{"compound": "LaIrSi3", "space_group": "I4mm", "system": "(100) surface, 8.5 Å film", "method": "PBEsol", "density of electronic states g(E) within roughly 0.2 eV on either side of the Fermi level [states/eV per atom]": 0.470}
{"compound": "PdNiSi2", "space_group": "P21/m", "method": "PBEsol", "density of electronic states g(E) within roughly 0.2 eV on either side of the Fermi level [states/eV per atom]": 0.310}
{"compound": "TiPd2Te4Se2", "space_group": "P3m1", "method": "LDA", "density of electronic states g(E) within roughly 0.2 eV on either side of the Fermi level [states/eV per atom]": 0.527}
{"compound": "MnP-type PtGe", "system": "(001) slab, 12.2 Å slab", "method": "PBE", "remark": "doubtful", "density of electronic states g(E) within roughly 0.2 eV on either side of the Fermi level [states/eV per atom]": 0.353}
{"compound": "NbReGe4", "space_group": "No. 12", "system": "(100) slab, 12.4 Å slab", "method": "PBEsol", "density of electronic states g(E) within roughly 0.2 eV on either side of the Fermi level [states/eV per atom]": 0.663}
{"compound": "L11 NiCu", "space_group": "R-3m", "system": "(11-20) surface, 4.9 Å film", "method": "PBEsol", "density of electronic states g(E) within roughly 0.2 eV on either side of the Fermi level [states/eV per atom]": 1.247, "DOS spin polarization near EF [%]": -64.77}
{"compound": "AgAl", "space_group": "R-3m", "system": "(11-20) surface, 7.3 Å film", "method": "PBE+D3(BJ)", "density of electronic states g(E) within roughly 0.2 eV on either side of the Fermi level [states/eV per atom]": 0.337}
{"compound": "Ga2NAs", "space_group": "No. 156", "method": "PBE", "density of electronic states g(E) within roughly 0.2 eV on either side of the Fermi level [states/eV per atom]": 0.130}
{"compound": "CuSn3O4", "space_group": "No. 107", "method": "rev-vdW-DF2", "density of electronic states g(E) within roughly 0.2 eV on either side of the Fermi level [states/eV per atom]": 0.292, "DOS spin polarization near EF [%]": 12.00, "max. atomic spin moment ms [Bohr magnetons]": 0.221}
{"compound": "4H-Cu", "method": "LDA (VWN)", "density of electronic states g(E) within roughly 0.2 eV on either side of the Fermi level [states/eV per atom]": 0.306, "average Fermi velocity [10⁵ m/s]": 9.815}
{"compound": "Zr4AlPb", "space_group": "P-6m2", "method": "PBE", "density of electronic states g(E) within roughly 0.2 eV on either side of the Fermi level [states/eV per atom]": 0.822}
{"compound": "PbSiGe2", "space_group": "No. 160", "method": "LDA", "density of electronic states g(E) within roughly 0.2 eV on either side of the Fermi level [states/eV per atom]": 0.164, "average Fermi velocity [10⁵ m/s]": 6.239}
{"compound": "ordered Zr0.5Ti0.5Si", "space_group": "No. 31", "system": "(100) slab, 9.3 Å slab", "method": "PBE", "density of electronic states g(E) within roughly 0.2 eV on either side of the Fermi level [states/eV per atom]": 0.505}
{"compound": "ordered ThSi0.5Ge0.5", "system": "(010)-oriented film, film thickness ~12 Å, plane indexed on the ordered lattice, Zr replacing the outermost Th atoms", "method": "r2SCAN", "density of electronic states g(E) within roughly 0.2 eV on either side of the Fermi level [states/eV per atom]": 0.920}
{"compound": "ZrSeTe", "space_group": "P3m1", "system": "sheet, 1 layer", "method": "LDA", "density of electronic states g(E) within roughly 0.2 eV on either side of the Fermi level [states/eV per atom]": 0.272}
{"compound": "gamma-Ni", "system": "(001) slab, 8.7 Å slab", "method": "PBE", "density of electronic states g(E) within roughly 0.2 eV on either side of the Fermi level [states/eV per atom]": 1.627, "DOS spin polarization near EF [%]": -79.05, "max. atomic spin moment ms [Bohr magnetons]": 0.758}
{"compound": "C40 HfSn2", "system": "(0001) slab, 10.1 Å slab", "method": "r2SCAN", "remark": "doubtful", "density of electronic states g(E) within roughly 0.2 eV on either side of the Fermi level [states/eV per atom]": 0.501}
{"compound": "zinc-blende TaC", "system": "(110) slab, 10.2 Å slab", "method": "LDA", "density of electronic states g(E) within roughly 0.2 eV on either side of the Fermi level [states/eV per atom]": 0.428}
{"compound": "BaSi2", "space_group": "No. 191", "system": "(11-20) slab, 16.4 Å slab", "method": "PBE", "density of electronic states g(E) within roughly 0.2 eV on either side of the Fermi level [states/eV per atom]": 0.418}
{"compound": "FeB-type TiSi", "space_group": "No. 62", "system": "(100) slab, 6.5 Å slab", "method": "vdW-DF-C09", "density of electronic states g(E) within roughly 0.2 eV on either side of the Fermi level [states/eV per atom]": 0.578}
{"compound": "AuCuSn2", "space_group": "No. 44", "system": "(010) slab, 5.2 Å slab", "method": "PBE", "density of electronic states g(E) within roughly 0.2 eV on either side of the Fermi level [states/eV per atom]": 0.649}
{"compound": "anti-rutile Ti2N", "system": "(100) slab, 7.4 Å slab", "method": "PBE", "density of electronic states g(E) within roughly 0.2 eV on either side of the Fermi level [states/eV per atom]": 1.204}
{"compound": "rock-salt LaP", "space_group": "No. 225", "system": "(110) slab, 12.7 Å slab", "method": "LDA+SOC", "remark": "doubtful", "density of electronic states g(E) within roughly 0.2 eV on either side of the Fermi level [states/eV per atom]": 0.194}
{"compound": "TiTaRu2", "space_group": "No. 225", "system": "(110) slab, 8.8 Å slab", "method": "r2SCAN+rVV10", "remark": "doubtful", "density of electronic states g(E) within roughly 0.2 eV on either side of the Fermi level [states/eV per atom]": 0.647}